Calculated properties

| Crystal | Space group | Case | Functional | Result |
|---|---|---|---|---|
| Ga3InBa | I-4m2 | - | GGA-PBEsol | lowest zone-centre optic mode frequency (negative when imaginary) 51.24 cm⁻¹ |
| Ir4Bi4SeS3 | R3 | - | GGA-PBEsol | ΔEf -0.30 eV per atom |
| SiGe7 | P-4m2 | at 2 GPa | HSE06 hybrid DFT | relative volume change -2.457 % |
| MgYScAu2 | I-4m2 | - | HSE06 hybrid DFT | ΔEf -0.63 eV per atom |